DFT results

[DFT (r2SCAN)] Ta4C2SbAs (P-6m2): formation energy per atom = -0.54 eV per atom
[MACE-MPA-0 (machine-learned potential)] CsCo2P2 (I4/mmm): formation energy per atom = -0.57 eV per atom
[DFT-PBEsol] BaFeSi3 (I4mm): formation energy per atom = -0.28 eV per atom
[hybrid DFT (HSE06)] Fe3Pd2 (P4/mmm) (remark: doubtful: it includes the strain energy of another functional's geometry): formation energy per atom = -0.28 eV per atom
[hybrid DFT (HSE06)] ordered Hf0.5Zr0.5As0.5P0.5 (R3m) (remark: doubtful: it includes the strain energy of another functional's geometry): formation energy per atom = -1.42 eV per atom
[r2SCAN+rVV10] Sc4ZrCu5 (P4/mmm) (remark: doubtful: it includes the strain energy of another functional's geometry): formation energy per atom = -0.24 eV per atom
[hybrid DFT (HSE06)] W2Mo5 (I4/mmm) (remark: doubtful: it includes the strain energy of another functional's geometry): formation energy per atom = 0.00 eV per atom
[SCAN+rVV10] CoNi2Al4 (R-3m) (remark: doubtful: it includes the strain energy of another functional's geometry): formation energy per atom = -0.70 eV per atom
[PET-OMat-S+D3(BJ) (machine-learned potential)] GaAlS3 (Cmc2_1): formation energy per atom = -0.98 eV per atom
[hybrid DFT (HSE06)] AgSnBi (I4mm) (remark: doubtful: it includes the strain energy of another functional's geometry): formation energy per atom = 0.10 eV per atom
[mBEEF] ordered Ba0.5Sr0.5RuTeO6 (C2) (remark: doubtful: it includes the strain energy of another functional's geometry): formation energy per atom = -1.83 eV per atom
[DFT (r2SCAN)] Bi4O7 (P-1): formation energy per atom = -1.23 eV per atom
[PET-OMat-S (machine-learned potential)] tetragonal U3Si: formation energy per atom = -0.26 eV per atom; vs experiment: formation enthalpy = -22 kcal/mol (298 K)
[hybrid DFT (HSE06)] Mg8Ag6AlGa (I4/mmm): formation energy per atom = -0.18 eV per atom
[DFT-PBEsol] TiCoNi2Al2 (Cmmm): formation energy per atom = -0.59 eV per atom
[DFT-PBEsol] BaRu2O6 (P-31m): formation energy per atom = -1.52 eV per atom
[BLYP] W2CoPt (I4/mmm) (remark: doubtful: it includes the strain energy of another functional's geometry): formation energy per atom = -0.02 eV per atom
[DFT-PBEsol] MnP-type VS: formation energy per atom = -1.05 eV per atom; vs experiment: VS (phase not stated): formation enthalpy = -45 kcal/mol (298 K)
[DFT (LDA)] CrRuIrGa (F-43m) (remark: not the ground state; doubtful: it includes the strain energy of another functional's geometry): formation energy per atom = -0.18 eV per atom
[DFT-PBEsol] CaLaSe2 (I4_1/amd): formation energy per atom = -2.00 eV per atom
[DFT-PBEsol] MgZn5Se6 (P-62m): formation energy per atom = -0.59 eV per atom
[mBEEF] ordered As2Sb2Te0.5Se2.5 (P2/m) (remark: doubtful: it includes the strain energy of another functional's geometry): formation energy per atom = -0.02 eV per atom
[DFT-PBEsol] Mn2Ni2PdCu (I4/mmm): formation energy per atom = -0.01 eV per atom
[MACE-MPA-0 (machine-learned potential)] ordered Sn0.4Ge0.6S0.4Se0.6 (Cm): formation energy per atom = -0.29 eV per atom